PBE+U gives NaO8V4 [C2/m] a largest spin moment on one atom of 1.850 μB.